Computed values

compound & space group & case & method & remark & result \\
\hline
Cu & Fm-3m & - & LDA & - & D(E) averaged from about 0.4 eV below to about 0.4 eV above E$_{F}$ 0.288 states/eV per atom \\
MoWTiHfSi4 & Pmm2 & superlattice period 1 + 1 & PET-MAD-S 1.6 (machine-learned potential) & - & ΔE$_{f}$ -0.25 eV/atom \\
ZrNbHfCN$_{2}$ & Pmmn & 2/2 SL & PET-OMat-S (machine-learned potential) & - & Hill shear modulus 147.6 GPa; aggregate Young's modulus Y (VRH) 369.8 GPa \\
MoSeTe & - & sheet, two layers, turned 180°, Se over Te & PBE+D3(BJ) & - & computed min. direct gap 0.818 eV \\
Ta2CuLiO6 & R-3 & superlattice period 2 + 2 & GGA-PBEsol & - & ΔE$_{f}$ -2.40 eV/atom \\
W$_{2}$SSe$_{3}$ & P$\bar{3}$m1 & - & GFN1-xTB (tight binding) & - & volume 18.3 Å3/atom \\
BaAl$_{2}$PbSi & P3m1 & - & GGA-PBE & - & volume 28.1 Å3/atom \\
Hf$_{2}$Zr$_{2}$CN$_{3}$ & Cm & 4/4 SL & GGA-PBE & - & ΔE$_{f}$ -1.74 eV/atom \\
Sb2SeTe2 & - & sheet, two layers, turned 180°, Te over Se & HSE06@PBE & doubtful & E$_{vac}$ − E$_{CBM}$ 4.74 eV \\
MnPdNi$_{2}$ & I$\bar{4}$m2 & - & MACE-MPA-0 (machine-learned potential) & not the ground state & ΔE$_{f}$ -0.09 eV/atom \\
ScBiSe$_{2}$Te & - & 2D form, bilayer, twist angle 180°, Te above subsurface Se & PBE+D3(BJ) & doubtful: the gap is so narrow that the bands may be crossed or inverted & computed min. direct gap 0.021 eV \\
InAl$_{2}$N$_{3}$ & Imm2 & - & GGA-PBE & doubtful & directional harmonic mean hole mass ⟨1/m$_{h}$*⟩⁻¹ 1.345 m₀ \\